Calculated properties

DFT (LDA) run on In2Al5 (C2/m), biaxially strained by +0.5% in the (100) plane finished: average DOS within approximately ±0.2 eV of the Fermi level = 0.390 states/eV per atom, E_strain = 0.110 meV per atom, average in-plane stress (tensile positive) = 0.370 GPa
DFT (PBEsol) run on Ti6ZnAlC2 (P4/mmm) finished: crystal density = 4.754 g/cm^3, mean NN distance = 2.234 angstrom, unit-cell edge length a = 4.131 angstrom, cell parameter along the c axis = 8.260 angstrom, mean Zn-site bond distance (CN = 12) = 2.915 angstrom